{"formula": "tetragonal ScNb₂Zn", "sg": "P4/mmm, no. 123", "xc": "optB88-vdW", "calculated band gap [eV]": 0.00}